Simulation summary

Si(111) with mixed Br/CN/I termination (1/3 ML each) under −2% strain by our DFT code (LDA) -> reaction energy for surface grafting -0.514 eV per site, electron affinity χ 5.88 eV
(111) diamond surface with 2/3 ML F and 1/3 ML H coverage at a strain of −1.75% by VASP (PBE) -> reaction energy for surface grafting 0.737 eV per site